Simulation summary

We ran PBE0 on ScInGa<sub>2</sub>Al<sub>4</sub>P<sub>8</sub> (Pm) (remark: doubtful: it includes the strain energy of another functional's geometry) and found that its energy of mixing ΔE<sub>mix</sub> (reference states: InGaAl<sub>2</sub>P<sub>4</sub> and ScGaAl<sub>2</sub>P<sub>4</sub>, both in space group Pm) is -0.273 meV atom⁻¹.